Simulation summary

When a Ga atom (bonded to 5 O at 1.86 to 2.29 Å) in low-density non-crystalline InGaZnO4 (mass density 5.53 g/cm³) (pristine structure from quench run 3) is calculated with HSE06 on r2SCAN geometries (remark: such values missed their lab check; a learned potential made the glass), the ⁷¹Ga quadrupolar coupling constant C_Q is -25.6 MHz.